Calculated properties

Compound  Symmetry  System  Functional  Remark  Surface energy [J/m2]
tetragonal Ti5N4 (310) surface  I4/m  -  r2SCAN  -  1.7
tetragonal AgCd2GaO4 (213) surface  I-42m  -  r2SCAN  -  1.0
orthorhombic Hf2TiN (010) surface  Immm  -  r²SCAN+rVV10  -  2.3
monoclinic TlCu2Te3 (010) surface  Cc  -  r²SCAN+rVV10  -  0.5
WBe12  I4/mmm  (100) surface  r2SCAN  -  2.5
half-Heusler ErPdSb (100) surface  -  -  r2SCAN  may be polar  1.2
orthorhombic Zr2S3 (311) surface  Fddd  -  r2SCAN  -  0.7
orthorhombic Sc16RuMo7O48 (010) surface  Fmmm  -  r2SCAN  -  0.9